First-principles data

Q: What does LAK on r²SCAN geometries give for an O atom (bonded to 1 In and 2 Zn; 2.81 Å from the defect) at an O vacancy holding one H (charge -1; as H on metal; the missing O was bonded to 2 Ga and 1 Zn; nearest metals Zn at 1.7 Å, Ga at 1.7 Å, Ga at 2.9 Å, Ga at 3.5 Å and In at 3.8 Å) in low-density amorphous InGaZnO4 (4.75 g/cm³) (remark: such values missed their lab check; a learned potential made the glass; metals trap two of the electrons, and in HSE06 such forms are almost never as stable as charge +1)?
A: The nuclear quadrupole coupling constant C_Q of ¹⁷O is 5.23 MHz.

Q: What does DFT-r2SCAN give for Ru [P63/mmc] (under a constant hydrostatic tension of 2 GPa, in tension along [2-1-10], other stresses relaxed, stress and strain counted from the hydrostatic state)?
A: The σ_true at 1% tensile strain is 4.77 GPa, the σ_true at 2.5% tensile strain is 11.2 GPa, the σ_true at 5% tensile strain is 19.9 GPa, the σ_true at 7.5% tensile strain is 25.9 GPa, the σ_true at 10% tensile strain is 29.4 GPa and the σ_true at 12.5% tensile strain is 30.2 GPa.

Task: estimate the rev-vdW-DF2 result for solid In(C14H26N3)(Me)2 (C14H26N3 has SMILES CC(C)(C)NCc1ccc(CNC(C)(C)C)[n-]1) (molecular crystal, space group P-1, 2 formula units per primitive cell, hypothetical packing copied from the Al analogue) (remark: the real compound may be bridged, and far less volatile).
Answer: average In-N bond distance 2.386 angstrom, average In-C bond distance 2.182 angstrom, minimum intermolecular C–H distance 2.39 angstrom, shortest H···H contact between neighboring molecules 2.19 angstrom, shortest C···C contact between neighboring molecules 3.47 angstrom and minimum intermolecular In–C distance 4.36 angstrom

Q: What does transition-state theory on rev-vdW-DF2//r²SCAN+rVV10 give for MoCl5 adsorbed on a full inhibitor layer of (dimethylamino)trimethylsilane (bound by SiMe3(NMe2) → SiC4H12N* + CH3*; 0.9 per nm²) on pristine amorphous Al2O3 (1.11 nm² supercell, gas pressure 10 Pa) (remark: not checked against measurements; one patch of a glass that a learned potential made; with estimated vibrations)?
A: The log10 of the equilibrium fractional coverage by the intact molecule at 400 °C, ignoring reactions is -5.3.

Q: What does RPBE//r²SCAN+rVV10 give for a neutral S atom on Si's site in Si(001)-(2×1):Cl (A = 2.36 nm² per surface cell) (remark: r2SCAN+rVV10 missed its lab check)?
A: The E(layer 3, between dimer rows) − E(layer 9) is 0.09 eV, the E_seg, 9th → 4th layer, between dimer rows (negative if favorable) is 0.00 eV, the segregation energy from layer 9 to layer 4 (beneath a dimer row), negative if favorable is -0.10 eV, the ΔE_seg (L9 → L6), <0 favourable is 0.00 eV and the segregation energy from the ninth atomic layer to the top atomic layer, with that site's Cl gone to the gas as ½ Cl2 (negative if favourable) is 0.06 eV.

Q: What does DFT-r2SCAN give for diffusion of interstitial H in NbC [Fm-3m] (remark: not checked against measurements; the barrier differs much at the rougher settings that chose the path)?
A: The migration barrier for 3D diffusion without ZPE correction is 0.54 eV and the activation barrier for 3D migration including zero-point vibrational energy is 0.41 eV.

Q: What does LAK on r²SCAN geometries give for an O atom (bonded to 1 Ga and 3 Zn; 2.92 Å from the defect) at an O vacancy holding two H (charge 0; as two H on metals; the missing O was bonded to 2 Ga and 1 Zn; nearest metals Ga at 1.8 Å, Zn at 2.0 Å, Zn at 2.5 Å, Zn at 2.6 Å and Zn at 3.5 Å) in amorphous Ga-Zn oxide (Ga:Zn = 1:2) (remark: such values missed their lab check; a learned potential made the glass; includes a lasting rearrangement of the glass)?
A: The nuclear quadrupole coupling constant C_Q of ¹⁷O is -2.44 MHz.

Task: estimate the DFT-PBEsol result for diffusion of interstitial Br in cubic In2O3 (path: the lowest for long-range travel, charge +1) (remark: not checked against measurements).
Answer: barrier height for migration 0.83 eV

Q: What does rev-vdW-DF2 give for the step Mo(CH2CHCH2)* + H* ⟶ CH3CHCH2* + Mo* on the Mo(111) slab (remark: this method puts whole depositions too far uphill)?
A: The ΔE of reaction with adsorbates at infinite separation is 0.56 eV.

Q: What does RPBE on r²SCAN geometries give for magnesium in place of an tantalum atom in amorphous Ta2N (site average) (remark: not checked against measurements; a learned potential made the glass; sites were chosen for an easy hop of the host's atom)?
A: The attractive interaction energy with a neighbouring Ta vacancy (negative if repulsive) is 0.43 eV.

Task: estimate the optB88-vdW//rev-vdW-DF2 result for Cl atom transfer from adsorbed SiBrCl2 to the Si-terminated (112) surface of tetragonal WSi2, leaving SiBrCl* (remark: the same calculation in rev-vdW-DF2 missed its lab check).
Answer: activation energy from the adsorbed reactant 0.30 eV

Q: What does r²SCAN+rVV10 give for the etch step (*Si)3SiBr + Br(g) → (*Si)2SiBr2 + *Si• (Br• breaking the Si-Si back bond) on Si(111) with one H on each top Si atom (surface area of 1.15 nm² per cell) (remark: this method missed its lab check on barriers; a barrierless path may exist; its electronic state is in doubt; semilocal DFT tends to lower or remove radicals' barriers; the etchant has already bound at the start; the saddle covers only part of the step; the saddle may be that of another motion)?
A: The reverse activation barrier, E_a,rev is 0.11 eV.

Task: estimate the HSE06 ΔSCF on r²SCAN+rVV10 geometries result for a C atom (bonded to 2 H, C and Zn; one of 2 alike) of intact adsorbed ZnEt2 on β-Si3N4(0001) with 6.0 NH2 and 6.0 NH per nm² (coverage 0.67 per nm²) (remark: its lab check passed, but had no case like this).
Answer: C 1s binding energy (referenced to the vacuum level of the adsorbate-free surface, calibrated to one measured line) 287.23 eV

Q: What does PBEsol ΔSCF on r²SCAN+rVV10 geometries give for a P atom (bonded to 3 H, and to Co of the surface) of intact adsorbed PH3 on bare CoSi2(111), ending in a Si-Co-Si trilayer (coverage 0.91 per nm²) (remark: not checked against measurements)?
A: The P 2p3/2 binding energy shift relative to P bonded to 3 H in gas-phase PH3, with the work function of the adsorbate-free surface added is -1.12 eV.

Q: What does ωB97M-V//r²SCAN+rVV10 give for the etch reaction SnF4(s) + HNMe2(g) → SnF3(NMe2)(g) + HF(g) of bulk crystalline SnF4 [I4/mmm] (remark: only r2SCAN+rVV10 has a lab check's verdict)?
A: The overall reaction energy per atom removed is 2.25 eV.

Q: What does DD-RSH-CAM give for a substitutional K impurity at the Zr site in monoclinic ZrO2 [P21/c] (remark: a further charge may be stable)?
A: The lower limit of the stable charge states is -3 e.

Task: estimate the r²SCAN+rVV10 + harmonic transition-state theory on rescaled r²SCAN geometries and vibrations result for diffusion of interstitial P in NiSi [Pnma] (P on the Ni site with that atom kicked out in the ground state, along the fastest diffusion direction, [010], PH3 and H2 at 1 bar each, assuming a dilute solution and no compound formation) (remark: not checked against measurements; one saddle of the network is mostly a move of host atoms, with an assumed prefactor; reaching this path from the most stable site may cost more).
Answer: common logarithm of the permeability coefficient in atoms per metre per second at 100 °C -33.9, common logarithm of the permeability coefficient in atoms per metre per second at 400 °C -8.8 and common logarithm of the permeability coefficient in atoms per metre per second at 800 °C 3.1

Q: What does RPBE on r²SCAN geometries give for the coherent (112) twin boundary in V [Im-3m] (offset in-plane from the ideal structure, fixed normal stress giving 3% compressive strain along the normal, incl. work against it) (remark: not checked against measurements)?
A: The fault energy per unit area is 229 mJ/m².

Q: What does r²SCAN-D4//ωB97X-D3(BJ) give for the gas-phase oxidative addition Co(CO)3 + HI → CoHI(CO)3 (remark: the same calculation in ωB97M-V missed its lab check on activation energies)?
A: The enthalpic barrier at 298 K from infinitely separated reactants along the doublet reaction path is -33.4 kJ/mol.

Task: estimate the r²SCAN+rVV10 result for Si0.5Ge0.5(100)-(2×1), one H per dimer atom, with 4.9 H per nm² then replaced by Br (surface area of 1.23 nm² per cell) (remark: one random arrangement of the alloy).
Answer: average Bader charge, before surface modification, on surface Si atoms that receive 1 added Br 0.86 e, mean Bader charge of surface Si bonded to 1 added Br, after modification 0.79 e, mean back-bond length before the modification step for surface silicon that takes up 1 added Br (only bonds to germanium and silicon that remain intact) 2.398 angstrom and average length of intact back bonds to Ge and Si after modification, for surface Si bonded to 1 added Br 2.400 angstrom

Task: estimate the CCSD(T)//ωB97X-D3(BJ) result for the gas-phase dissociative ionization e⁻ + HfClBr2 → HfBr2 + Cl⁺ + 2 e⁻ (remark: not checked against measurements).
Answer: minimum energy thermochemically required for the reaction at 0 K 18.01 eV

Task: estimate the r²SCAN-D4/SMD//B3LYP-D4 result for the aqueous Sn(OH)2F-OSn(OH)3 + HF reaction (Sn–O cleavage, SnO2 cluster model) (3 added explicit waters, c(etchant) = 1 mol/L, via initial addition of the new group to the metal) (remark: this method missed its lab check; no saddle was found, so a constrained structure stands in for it; includes the metal's uptake of water; the metal may hold too few waters; forms with a further bridge, which can be much lower, were left out).
Answer: G_rel(TS2) at 25 °C (Sn–O bond rupture, isolated reactants = 0) -66.5 kJ/mol

Q: What does one-shot HSE06 on r²SCAN+rVV10 orbitals and geometries give for an isolated TiO2(101) slab of 6 cation layers cleaved from bulk anatase (I41/amd) (pristine surface, (2×1) cell) (remark: not checked against measurements; one-shot gaps come out too wide in this compound; the k-mesh can miss a band edge)?
A: The electron affinity averaged over both surfaces is 4.29 eV and the computed E_gap (counting any surface states) is 4.1 eV.

Q: What does DFT-r2SCAN give for monoclinic (P21/c) Hf0.5Zr0.5O2 with Cd on 3.12% of the cation sites and compensating vacancies on 1.56% of the O sites (stress-free, one quasi-random Zr16Hf15CdO63 cell) (remark: not checked against measurements)?
A: The smallest pseudocubic lattice constant is 5.144 angstrom, the intermediate-length cell edge in the pseudocubic setting is 5.204 angstrom and the long-axis lattice parameter of the pseudocubic cell is 5.323 angstrom.